{"formula": "the gas-phase oxidative addition RhCl3 + Cl2 → RhCl5", "xc": "ωB97M-V//ωB97X-D3(BJ)", "Eckart-barrier tunnelling transmission coefficient at 100 °C for the highest saddle point along the triplet reaction path": 1.3, "Eckart-barrier tunnelling transmission coefficient at 200 °C for the highest saddle point along the triplet reaction path": 1.2, "Eckart-barrier tunnelling transmission coefficient at 300 °C for the highest saddle point along the triplet reaction path": 1.1, "Eckart-barrier tunnelling transmission coefficient at 400 °C for the highest saddle point along the triplet reaction path": 1.1}
{"formula": "the gas-phase protolysis NbH3Cp2 + CH3OH → NbH2(CH3O)Cp2 + H2", "xc": "ωB97M-V//ωB97X-D3(BJ)", "Eckart tunneling correction factor for the highest transition state at 100 °C": 1.4, "Eckart tunneling correction factor for the highest transition state at 200 °C": 1.2, "Eckart tunneling correction factor for the highest transition state at 300 °C": 1.2, "Eckart tunneling correction factor for the highest transition state at 400 °C": 1.1}
{"formula": "gas-phase reaction of TaI5 with (CH3)2NNH2 to form Ta(CH3N(CH3)NH)I4 by proton transfer and HI elimination", "xc": "ωB97M-V//ωB97X-D3(BJ)", "Eckart tunneling correction factor for the highest transition state at 100 °C": 1, "Eckart tunneling correction factor for the highest transition state at 200 °C": 1, "Eckart tunneling correction factor for the highest transition state at 300 °C": 1, "Eckart tunneling correction factor for the highest transition state at 400 °C": 1}
{"formula": "gas-phase reaction Si(CH3)4 + HBr → SiBr(CH3)3 + CH4", "xc": "ωB97M-V//ωB97X-D3(BJ)", "Eckart tunneling correction factor for the highest transition state at 100 °C": 1, "Eckart tunneling correction factor for the highest transition state at 200 °C": 1, "Eckart tunneling correction factor for the highest transition state at 300 °C": 1, "Eckart tunneling correction factor for the highest transition state at 400 °C": 1}
{"formula": "gas-phase reaction SnCl4 + H2O2 → Sn(OOH)Cl3 + HCl", "xc": "ωB97M-V//ωB97X-D3(BJ)", "Eckart tunneling correction factor for the highest transition state at 100 °C": 1.2, "Eckart tunneling correction factor for the highest transition state at 200 °C": 1.1, "Eckart tunneling correction factor for the highest transition state at 300 °C": 1.1, "Eckart tunneling correction factor for the highest transition state at 400 °C": 1.1}
{"formula": "gas-phase reaction Pt(CH2CHCH2)2 + HI → Pt(CH2CHCH2)I + CH3CHCH2", "xc": "ωB97M-V//ωB97X-D3(BJ)", "Eckart tunneling correction factor for the highest transition state at 100 °C": 1, "Eckart tunneling correction factor for the highest transition state at 200 °C": 1, "Eckart tunneling correction factor for the highest transition state at 300 °C": 1, "Eckart tunneling correction factor for the highest transition state at 400 °C": 1}
{"formula": "gas-phase protolysis TaH3Cp2 + CH3SH → TaH2(CH3S)Cp2 + H2", "xc": "ωB97M-V//ωB97X-D3(BJ)", "Eckart tunneling correction factor for the highest transition state at 100 °C": 1.1, "Eckart tunneling correction factor for the highest transition state at 200 °C": 1, "Eckart tunneling correction factor for the highest transition state at 300 °C": 1, "Eckart tunneling correction factor for the highest transition state at 400 °C": 1}
{"formula": "gas-phase reaction Ni(CH2CHCH2)2 + HI → Ni(CH2CHCH2)I + CH3CHCH2", "xc": "ωB97M-V//ωB97X-D3(BJ)", "Eckart tunneling correction factor for the highest transition state at 100 °C": 1.1, "Eckart tunneling correction factor for the highest transition state at 200 °C": 1.1, "Eckart tunneling correction factor for the highest transition state at 300 °C": 1, "Eckart tunneling correction factor for the highest transition state at 400 °C": 1}
{"formula": "gas-phase reaction HfCp2Cl2 + cyclo[OSiH2OSiH2OSiH2] → Hf(OSiH2OSiH2OSiH2(cyclo[CHCHCHCHCH]))CpCl2", "case": "second reactant: a molecular model of a siloxane ring of three Si; surface modeled: silica", "xc": "ωB97M-V//ωB97X-D3(BJ)", "remark": "another of the model's groups binds in the highest saddle, which may lie too low", "Eckart tunneling correction factor for the highest transition state at 100 °C": 1, "Eckart tunneling correction factor for the highest transition state at 200 °C": 1, "Eckart tunneling correction factor for the highest transition state at 300 °C": 1, "Eckart tunneling correction factor for the highest transition state at 400 °C": 1}
{"formula": "gas-phase ligand exchange Ti(N(CH3)2)3Cp + AlH3 → TiH(N(CH3)2)3 + AlH2Cp", "xc": "ωB97M-V//ωB97X-D3(BJ)", "Eckart tunneling correction factor for the highest transition state at 100 °C": 1, "Eckart tunneling correction factor for the highest transition state at 200 °C": 1, "Eckart tunneling correction factor for the highest transition state at 300 °C": 1, "Eckart tunneling correction factor for the highest transition state at 400 °C": 1}
{"formula": "gas-phase oxidative addition MoHCp(CO)2 + SiH2Cl2 → MoH(SiH2Cl)CpCl(CO)2", "xc": "ωB97M-V//ωB97X-D3(BJ)", "Eckart tunneling correction factor for the highest transition state at 100 °C": 1, "Eckart tunneling correction factor for the highest transition state at 200 °C": 1, "Eckart tunneling correction factor for the highest transition state at 300 °C": 1, "Eckart tunneling correction factor for the highest transition state at 400 °C": 1}
{"formula": "the gas-phase ligand exchange Ti(N(CH3)2)3Cp + Si2H6 → TiH(N(CH3)2)2Cp + CH3N(CH3)SiH2SiH3", "xc": "ωB97M-V//ωB97X-D3(BJ)", "Eckart tunneling correction factor for the highest transition state at 100 °C": 1, "Eckart tunneling correction factor for the highest transition state at 200 °C": 1, "Eckart tunneling correction factor for the highest transition state at 300 °C": 1, "Eckart tunneling correction factor for the highest transition state at 400 °C": 1}